When Cd substituting for Ga (4-fold site) in Ca2Ga2O5 [Ima2] (25% Cd) is calculated with DFT (r2SCAN) (remark: doubtful: the moment doesn't fit the electron count, so bands are partly filled on this k-mesh), the net magnetic moment of the simulation cell (spin only) is 0.625 μB and the largest atomic spin magnetic moment is 0.166 μB.

When a neutral Sb vacancy defect (next to 2 Al and 2 In) in Al3AsInSb3 [Pm, No. 6] (32-atom cell) is calculated with r2SCAN+D4 (remark: doubtful), the net magnetic moment of the simulation cell (spin only) is 0.147 μB and the largest atomic spin magnetic moment is 0.018 μB.